Computed values

r2SCAN meta-GGA predicts that the zirconium 3d core state in Ruddlesden-Popper ZrBa2O4 (reference: zirconium, in space group 194) has a binding energy from the valence band top of 179.12 eV, a binding energy shift of 0.32 eV, an initial state part of the shift of -1.91 eV and a screening part of the shift of 2.23 eV.
r2SCAN meta-GGA gives monoclinic BeP2 [No. 14] a mean longitudinal polar phonon of 68 meV.
r2SCAN meta-GGA predicts that monoclinic ZrMg2O4 [No. 12] has a mean on site force constant (Mg) of 206 N/m, a mean on site force constant (Zr) of 347 N/m and a mean on site force constant (O) of 210 N/m.
r2SCAN meta-GGA gives Ca3ScRhO6 [R-3c] (at 300 K) a frequency below which heat is carried (50%) of 101 cm-1 and a frequency below which heat is carried (90%) of 294 cm-1.
r2SCAN meta-GGA gives scheelite VLuO4 a mean linear thermal expansion (100 K) of 3.2 ppm/K, a mean linear thermal expansion (200 K) of 5.6 ppm/K, a mean linear thermal expansion (300 K) of 6.7 ppm/K, a mean linear thermal expansion (400 K) of 7.3 ppm/K, a mean linear thermal expansion (500 K) of 7.7 ppm/K and a mean linear thermal expansion (700 K) of 8.0 ppm/K. Experiment gives VLuO4 (zircon, I41/amd) a linear thermal expansion coefficient of 6.34 10⁻⁶/K (298 to 1273 K, average over axes, high-temperature XRD).
r2SCAN meta-GGA predicts that HfO2 [Pmn21] has a rms displacement along one axis at 298 K (Hf) of 0.054 Å and a rms displacement along one axis at 298 K (O) of 0.071 Å.
r²SCAN+rVV10 gives monoclinic GaZnAgSe3 [No. 8] (at 300 K) a lattice thermal conductivity (a) of 1.7 W/(m K), a lattice thermal conductivity (b) of 2.3 W/(m K) and a lattice thermal conductivity (c) of 1.6 W/(m K).
r²SCAN+rVV10 and r²SCAN gives monoclinic Ga4BaSe7 [No. 7] an elastic constant (C46) of 0.1 GPa.
r²SCAN+U+SOC gives electrons in CoInTeO6 [P312] a highest power factor over relaxation time (with a coefficient of at least 100 microvolt per K, 600 K) of 6.5 ×10¹⁰ W/(m K² s) and a highest power factor over relaxation time (with a coefficient of at least 100 microvolt per K, 900 K) of 12 ×10¹⁰ W/(m K² s).
PBEsol+SOC predicts that tetragonal Au4Sc [No. 87] has a plasma energy of 4.4 eV, a root mean square Fermi speed of 0.67 ×10⁶ m/s, a coupling weighted logarithmic mean phonon energy of 11 meV, a coupling weighted root mean square phonon energy of 15 meV, a lambda times mean square phonon energy of 40 meV² and a phonon energy below which half of lambda lies of 9.9 meV.
r2SCAN meta-GGA predicts that wurtzite-derived Mg2PN3 has a band gap's slope at 300 K (by vibrations at a fixed lattice) of -0.52 meV/K, a band gap's zero point shift (by vibrations at a fixed lattice) of -410 meV and a band gap's shift at 300 K (by vibrations at a fixed lattice) of -491 meV.
r²SCAN+SOC predicts that mobile electrons in monoclinic K2OHBr [No. 11] has a Seebeck coefficient at 600 K (doping 1e+18 per cm³) of -475 μV/K, a Seebeck coefficient at 600 K (doping 1e+19 per cm³) of -280 μV/K and a Seebeck coefficient at 600 K (doping 1e+20 per cm³) of -111 μV/K.